Simulation summary

Measurements on undoped MgSiN2 (Pna21) find a band gap of 5.6 eV (X-ray emission and absorption). When As(Si) in orthorhombic MgSiN2 (Pna21, No. 33) (substituted fraction x = 1/8) is calculated with M06-SX, the computed widest band gap in the vicinity of the Fermi level is 2.849 eV, the computed energy gap between occupied and unoccupied states is 1.663 eV, the total magnetic moment per cell is 1 μ_B and the maximum atom-resolved spin moment is 0.274 μ_B.

When ordered WS1.5Se0.5 (Pc, No. 7) is calculated with optB88-vdW, the computed widest band gap in the vicinity of the Fermi level is 1.008 eV and the computed energy gap between occupied and unoccupied states is 1.008 eV.

When a neutral Ge-on-Hg antisite in HgGeF6 (R-3) (32-atom cell) is calculated with hybrid DFT (HSE06), the computed widest band gap in the vicinity of the Fermi level is 3.832 eV and the computed energy gap between occupied and unoccupied states is 3.832 eV.

When Va(Br)^0 (site 2 of 2) in K2ScTlBr6 (R3, No. 146) (30-atom simulation cell) is calculated with DFT-PBEsol (remark: doubtful: the cells may differ in a second way, such as a distortion that only some of them made, so their differences needn't come from the stated change), the computed widest band gap in the vicinity of the Fermi level is 3.108 eV.

We ran DSH on Va(Bi)^0 in MgBi2Te4 (R-3m, No. 166) (28-atom simulation cell) and found that its computed widest band gap in the vicinity of the Fermi level is 1.038 eV, its computed energy gap between occupied and unoccupied states is 0.000 eV and its maximum atom-resolved spin moment is 0.341 μ_B.

When Va(Sn)^0 in CdZnSnSe4 (I-4, No. 82) (35-atom simulation cell) is calculated with DD-RSH-CAM (remark: doubtful), the computed widest band gap in the vicinity of the Fermi level is 1.102 eV.

In the lab, undoped Bi2Se3 (tetradymite type, R-3m) shows a band gap of 0.28 eV. We ran r²SCANh on O(i)^0 in Bi2Se3 (R-3c, No. 167) (30-atom simulation cell) and found that its computed widest band gap in the vicinity of the Fermi level is 1.185 eV and its computed energy gap between occupied and unoccupied states is 1.185 eV.

We ran DFT (r2SCAN) on GaAl7P3As5 (Pm) and found that its computed widest band gap in the vicinity of the Fermi level is 1.749 eV and its computed energy gap between occupied and unoccupied states is 1.749 eV.

We ran HSE12s on Y6ZnGeN8 (P-42m, No. 111) and found that its computed widest band gap in the vicinity of the Fermi level is 1.571 eV and its computed energy gap between occupied and unoccupied states is 1.571 eV.

When Cd substituting for Fe in Rb3FeO3 (C2/m) (1 in 4) is calculated with HISS, the computed widest band gap in the vicinity of the Fermi level is 2.235 eV, the computed energy gap between occupied and unoccupied states is 2.235 eV, the total magnetic moment per cell is 4 μ_B and the maximum atom-resolved spin moment is 3.933 μ_B.

When Va(Al)^0 (next to 4 P) in In5Al2N2P5 (Imm2, No. 44) (28-atom simulation cell) is calculated with hybrid DFT (HSE06), the computed widest band gap in the vicinity of the Fermi level is 0.204 eV and the computed energy gap between occupied and unoccupied states is 0.000 eV.

When Na2CdSnTe4 (I-4, No. 82) is calculated with hybrid DFT (HSE06), the computed widest band gap in the vicinity of the Fermi level is 1.956 eV and the computed energy gap between occupied and unoccupied states is 1.956 eV.